Simulation summary

AlB2-type YB2, neutral Va_Y center, 24-atom cell
functional: GGA-PBEsol
electronic DOS in a window of about ±0.4 eV centered on the Fermi energy: 0.317 states/eV per atom

Pt4 S3 Se1 Te4, two-dimensional structure
functional: GGA-PBE
CBM effective mass: 1.24 m_0

trigonal Mo1 S1 Te3 W1 (P3m1, #156), neutral Va_S center, 24-atom cell, from the pure elements
functional: r²SCAN+rVV10
ΔEf: 3.77 eV

stishovite (SiO2) (P4_2/mnm, #136), (100) slab, 16.9 Å film
functional: SCAN
valence band maximum below the vacuum level: 9.02 eV
experiment: SiO2 (amorphous): ionisation energy 9.4 eV

β-Si3N4(0001) surface (P6_3/m, #176), 5.9 Å film
functional: GGA-PBEsol
valence band maximum below the vacuum level: 6.19 eV

Co, (0001) film, about 12 Å thick, with Pd for the outermost Co
functional: GGA-PBE
electronic DOS in a window of about ±0.2 eV centered on the Fermi energy: 0.869 states/eV per atom
spin polarization around the Fermi energy: -58.95 %
largest local magnetic moment (spin contribution): 1.774 Bohr magnetons

trigonal La2 O2 Se1 (P-3m1, #164), Eu_La center, 1 in 12
functional: GGA-PBEsol
remark: doubtful
M_tot per cell: 6.169 Bohr magnetons
largest local magnetic moment (spin contribution): 6.116 Bohr magnetons

tetragonal Ni1 Pd1 Ru1 Si6(100) surface (I4mm, #107), 7.8 Å film
functional: GGA-PBEsol
electronic DOS in a window of about ±0.2 eV centered on the Fermi energy: 0.286 states/eV per atom